Task: estimate the r²SCAN+rVV10 result for a Cl atom (bonded to 3 Cu of the surface) of reacted Al2Cl6 (split into Al2Cl5 (on Cu) and Cl (on Cu)) on bare Cu(111) (coverage 1.14 per nm²) (remark: other products may be lower).
Answer: shortest Cl(adsorbate)–Cu(surface) bond length 2.35 Å, maximum Cl–Cu bond distance to the substrate 2.39 Å and vertical distance above the highest heavy atom of the adsorbate-free surface 1.9 Å